First-principles data

formula & space group & system & method & remark & result \\
\hline
gas-phase silylation reaction Hf(N(CH₃)₂)4 + SiH₂Cl₂ → Hf(N(CH₃)₂)3(SiHCl₂) + HN(CH₃)₂ & - & - & transition-state theory with Eckart tunneling on ωB97M-V//ωB97X-D3(BJ) & not checked against measurements; part of the path wasn't followed, so the barrier may be higher & log₁₀[k∞(100 °C)/(cm³ molec⁻¹ s⁻¹)] -25.2; log₁₀[k∞(200 °C)/(cm³ molec⁻¹ s⁻¹)] -23.1; log₁₀[k∞(300 °C)/(cm³ molec⁻¹ s⁻¹)] -21.8; log₁₀[k∞(400 °C)/(cm³ molec⁻¹ s⁻¹)] -20.8 \\
[TaO(HPO₄)(OH)₃(H₂O)]²⁻ in aqueous solution & - & distorted octahedral, singlet, ligand bound by 1 phosphoryl O, protonated at phosphoryl O; ligand, in any protonation state: phosphate & ωB97M-V/SMD//B3LYP-D4 with no outer waters & - & HOMO eigenvalue -9.755 eV; lowest virtual orbital energy εL (possibly a diffuse state) 0.847 eV; solvation energy ΔE_solv in implicit solvent -865.1 kJ/mol; magnitude of the dipole moment with the center of mass as origin 16.74 D \\
one P atom on free-standing monolayer 1H-MoS2 with two S vacancies, one in each face and as close as they can be & - & at the transition state for passing through & HSE06-D3(BJ) on r2SCAN+rVV10 geometries & bonds of the sheet break open & net spin moment 3 μ_B; theoretical E_gap(Γ) for a sheet supercell of 79 atoms 0.57 eV \\
Ti diffusion along the fcc Al Σ3[11̄0](112) STGB & - & - & DFT-PBEsol & the same calculation in r2SCAN missed its lab check & energy change on segregation from the lowest-energy site in bulk Al (negative if energetically favourable) -0.09 eV \\
bare AlN(10-10) & - & C atom (in C5H2F5O2; bonded to H and 2 C, and to N of the surface) of reacted hexafluoroacetylacetone (enol) (split into C5H2F5O2 (on Al and N) and F (on Al)), coverage 1.08 per nm² & r2SCAN+rVV10 & other products may be lower & interatomic distance between bonded C and H atoms 1.10 angstrom; minimum bond distance r_min(C–C) 1.49 angstrom; longest C-C bond distance 1.66 angstrom; carbon–nitrogen bond distance to the surface 1.49 angstrom; vertical position with respect to the top non-H surface atom prior to adsorption 1.4 angstrom \\
a shorted capacitor of polar (Pca21) HfO2 (001) between Ti-ended TiN(111) electrodes & - & 8 cation planes thick, rock-salt TiN strained to fit the film, abrupt single-domain model, polarization counted from cubic fluorite, with 1 O removed for each outermost cation at its top interface, polarized toward the top interface & TASK on r2SCAN+rVV10 geometries & not checked against measurements & out-of-plane electric field E_film (negative if opposed to the polarization P) -5.8 MV/cm \\
monoclinic hafnium oxide & P2₁/c & aluminum–silicon complex (Al_Hf–Si_Hf), charge 0, spin 1/2, about C1 symmetry, nucleus: Hf with 7 O at 2.05 to 2.20 Å, 2.2 Å from the atom with the most spin & r2SCAN on HSE06 geometries & a lower, rearranged state exists & ∫(ρ↑ − ρ↓) dV over the atom's Voronoi cell -0.010 electrons \\
normal near-interface Al-O bond in the o-HfO₂(100) on a-Al₂O₃ system & - & 1.1 Å into the amorphous Al2O3 from interface 1, total charge 0, reaction: Al-O + H2 → Al-H + H-O & r2SCAN+rVV10 & one path at one site in one model; may include a change elsewhere in the stack; not checked against measurements & formation energy of the initial state from the neutral site and gas-phase H₂ 1.83 eV; energy of the final state with respect to the neutral site plus free H₂ 2.07 eV \\
the gas-phase reaction [Ga(OMe)]2 → 2 Ga(OMe) & - & - & ωB97M-V//PBE0-D3(BJ) & not checked against measurements & Gibbs free energy change of the reaction at 700 K and 1 bar -1 kJ/mol \\
ZnO:Bi (P63mc, [Bi] = 2.6×10²¹ cm⁻³, 6.25% of Zn sites) & - & neutral dopants on a regular lattice, r2SCAN cell of the dopant-free crystal, SOC off & TASK on r2SCAN geometries & not checked against measurements & doping shift ΔEv of the lowest-energy component of the split VB edge -0.577 eV; spectral weight of the lowest VBM-derived level 10 %; shift caused by doping in the second lowest of the levels split from the top of the valence band 0.055 eV; spectral weight (SW) of the second lowest of the levels split from the top of the valence band 77 % \\
single Sb adatom at a square-microfacet (A-type) step on the Au(111) surface & - & - & DFT-PBEsol & not checked against measurements & adsorption energy at the base of the step, with respect to an isolated atom (negative means binding) -4.236 eV \\
amorphous InGaZnO_x (In/Ga/Zn molar ratio 1/3/2) & - & Ga atom (bonded to 4 O; 3.54 Å from the defect) at an O vacancy (charge +2; the missing O was bonded to 1 In, 1 Ga and 2 Zn; nearest metals Ga at 2.0 Å, Zn at 2.1 Å, Zn at 2.5 Å, In at 2.7 Å and Ga at 3.5 Å) & LAK on r2SCAN geometries & such values missed their lab check; a learned potential made the glass; includes a lasting rearrangement of the glass & ⁷¹Ga quadrupolar coupling constant C_Q -16.3 MHz \\